When Nb2TaB4 (Immm) is calculated with DFT (r2SCAN), the avg. Bader vol. (Ta) is 11.5 Å^3, the avg. Bader vol. (Nb) is 12.8 Å^3 and the avg. Bader vol. (B) is 8.9 Å^3.
When Ag5GdRa2S6 (C2/m) is calculated with DFT (r2SCAN), the avg. Bader vol. (Ag) is 20.1 Å^3, the avg. Bader vol. (Ra) is 29.7 Å^3, the avg. Bader vol. (Gd) is 17.0 Å^3 and the avg. Bader vol. (S) is 26.8 Å^3.
We ran DFT (r2SCAN) on Ga5Pt3Ba (Cmcm) and found that its avg. Bader vol. (Ba) is 26.3 Å^3, its avg. Bader vol. (Pt) is 25.1 Å^3 and its avg. Bader vol. (Ga) is 14.7 Å^3.
We ran DFT (r2SCAN) on OsRuTe4 (P2/m) and found that its avg. Bader vol. (Ru) is 17.8 Å^3, its avg. Bader vol. (Os) is 19.8 Å^3 and its avg. Bader vol. (Te) is 25.4 Å^3.
When Fe9Nb2La (R-3m) is calculated with DFT (r2SCAN), the avg. Bader vol. (La) is 19.1 Å^3, the avg. Bader vol. (Nb) is 15.8 Å^3 and the avg. Bader vol. (Fe) is 13.6 Å^3.
We ran DFT (r2SCAN) on La2Pt3CuZn4 (P-4m2) and found that its avg. Bader vol. (La) is 21.4 Å^3, its avg. Bader vol. (Pt) is 25.1 Å^3, its avg. Bader vol. (Cu) is 15.6 Å^3 and its avg. Bader vol. (Zn) is 14.1 Å^3.
We ran DFT (r2SCAN) on GdSO5H (P21/c) and found that its avg. Bader vol. (Gd) is 14.1 Å^3, its avg. Bader vol. (H) is 2.2 Å^3, its avg. Bader vol. (S) is 3.3 Å^3 and its avg. Bader vol. (O) is 13.6 Å^3.
We ran DFT (r2SCAN) on Al3Ni12Hf (P4/mmm) and found that its avg. Bader vol. (Hf) is 11.7 Å^3, its avg. Bader vol. (Ni) is 12.9 Å^3 and its avg. Bader vol. (Al) is 5.1 Å^3.
When Fe5O2F8 (P21/c) is calculated with r2SCAN+U, the avg. Bader vol. (Fe) is 9.0 Å^3, the avg. Bader vol. (O) is 14.3 Å^3 and the avg. Bader vol. (F) is 12.8 Å^3.
When SnAuCaSr (F-43m) is calculated with DFT (r2SCAN), the avg. Bader vol. (Sr) is 19.3 Å^3, the avg. Bader vol. (Ca) is 15.2 Å^3, the avg. Bader vol. (Au) is 36.2 Å^3 and the avg. Bader vol. (Sn) is 42.0 Å^3.
When CrTiO4H (Pmc21) is calculated with r2SCAN+U, the avg. Bader vol. (Cr) is 7.6 Å^3, the avg. Bader vol. (Ti) is 7.0 Å^3, the avg. Bader vol. (O) is 12.8 Å^3 and the avg. Bader vol. (H) is 1.9 Å^3.
We ran r2SCAN+rVV10 on CuYCaTe3 (Cmcm) and found that its avg. Bader vol. (Ca) is 15.2 Å^3, its avg. Bader vol. (Y) is 15.9 Å^3, its avg. Bader vol. (Cu) is 16.1 Å^3 and its avg. Bader vol. (Te) is 40.4 Å^3.
When BaMgAg (Pnma) is calculated with DFT (r2SCAN), the avg. Bader vol. (Ba) is 31.5 Å^3, the avg. Bader vol. (Mg) is 16.4 Å^3 and the avg. Bader vol. (Ag) is 44.9 Å^3.
When RhFeF6 (P-31c) is calculated with r2SCAN+U, the avg. Bader vol. (Fe) is 7.3 Å^3, the avg. Bader vol. (Rh) is 11.6 Å^3 and the avg. Bader vol. (F) is 12.7 Å^3.
When VPd2Se4 (C2/m) is calculated with DFT (r2SCAN), the avg. Bader vol. (Pd) is 16.4 Å^3, the avg. Bader vol. (V) is 10.3 Å^3 and the avg. Bader vol. (Se) is 23.2 Å^3.
We ran DFT (r2SCAN) on Sc3CS2 (Immm) and found that its avg. Bader vol. (Sc) is 10.1 Å^3, its avg. Bader vol. (C) is 19.2 Å^3 and its avg. Bader vol. (S) is 23.5 Å^3.
We ran DFT (r2SCAN) on MnCo3S4 (P-43m) and found that its avg. Bader vol. (Co) is 12.8 Å^3, its avg. Bader vol. (Mn) is 10.5 Å^3 and its avg. Bader vol. (S) is 26.4 Å^3.
When Ga7Al2 (P-31m) is calculated with DFT (r2SCAN), the avg. Bader vol. (Ga) is 17.9 Å^3 and the avg. Bader vol. (Al) is 14.9 Å^3.
When TiAsTe4 (C2/m) is calculated with r2SCAN+rVV10, the avg. Bader vol. (Ti) is 11.0 Å^3, the avg. Bader vol. (As) is 19.7 Å^3 and the avg. Bader vol. (Te) is 34.4 Å^3.
When PbPt2Ce2 (P4/mbm) is calculated with DFT (r2SCAN), the avg. Bader vol. (Ce) is 20.0 Å^3, the avg. Bader vol. (Pt) is 25.6 Å^3 and the avg. Bader vol. (Pb) is 29.2 Å^3.
We ran DFT (r2SCAN) on Ni6SiSe2 (I4mm) and found that its avg. Bader vol. (Ni) is 10.7 Å^3, its avg. Bader vol. (Si) is 10.9 Å^3 and its avg. Bader vol. (Se) is 20.0 Å^3.
We ran DFT (r2SCAN) on Ir5Cr2V (Immm) and found that its avg. Bader vol. (V) is 8.8 Å^3, its avg. Bader vol. (Cr) is 9.4 Å^3 and its avg. Bader vol. (Ir) is 16.4 Å^3.
We ran DFT (r2SCAN) on Sn2IrCoTa2 (Pm) and found that its avg. Bader vol. (Ta) is 15.7 Å^3, its avg. Bader vol. (Co) is 15.9 Å^3, its avg. Bader vol. (Ir) is 24.0 Å^3 and its avg. Bader vol. (Sn) is 20.1 Å^3.
We ran DFT (r2SCAN) on ordered Sr1.5Ca1.5Au2 (Amm2) and found that its avg. Bader vol. (Sr) is 21.5 Å^3, its avg. Bader vol. (Ca) is 22.0 Å^3 and its avg. Bader vol. (Au) is 41.7 Å^3.
When formic acid (CH2O2) (Pna21) is calculated with r2SCAN+rVV10, the avg. Bader vol. (C) is 5.8 Å^3, the avg. Bader vol. (H) is 3.4 Å^3 and the avg. Bader vol. (O) is 16.3 Å^3.
When Ga2SbOCl7 (P21/m) is calculated with r2SCAN+rVV10, the avg. Bader vol. (Ga) is 10.3 Å^3, the avg. Bader vol. (Sb) is 21.7 Å^3, the avg. Bader vol. (O) is 15.0 Å^3 and the avg. Bader vol. (Cl) is 32.3 Å^3.
We ran DFT (r2SCAN) on GaAu2Pd5 (I4/mmm) and found that its avg. Bader vol. (Pd) is 15.3 Å^3, its avg. Bader vol. (Au) is 17.4 Å^3 and its avg. Bader vol. (Ga) is 11.7 Å^3.
We ran r2SCAN+rVV10 on SnFr2As2 (Ibam) and found that its avg. Bader vol. (Fr) is 46.9 Å^3, its avg. Bader vol. (Sn) is 22.9 Å^3 and its avg. Bader vol. (As) is 43.1 Å^3.
We ran DFT (r2SCAN) on VRh5Zn2 (I4/mmm) and found that its avg. Bader vol. (V) is 9.1 Å^3, its avg. Bader vol. (Rh) is 15.3 Å^3 and its avg. Bader vol. (Zn) is 10.8 Å^3.
When Ba3SrGa3 (P63/mmc) is calculated with DFT (r2SCAN), the avg. Bader vol. (Ba) is 33.0 Å^3, the avg. Bader vol. (Sr) is 26.4 Å^3 and the avg. Bader vol. (Ga) is 39.2 Å^3.
When Zn2GeO4 (R-3) is calculated with DFT (r2SCAN), the avg. Bader vol. (Zn) is 10.8 Å^3, the avg. Bader vol. (Ge) is 7.9 Å^3 and the avg. Bader vol. (O) is 15.2 Å^3.
When Y4Pt3Ag (R-3m) is calculated with DFT (r2SCAN), the avg. Bader vol. (Y) is 15.0 Å^3, the avg. Bader vol. (Pt) is 29.7 Å^3 and the avg. Bader vol. (Ag) is 24.7 Å^3.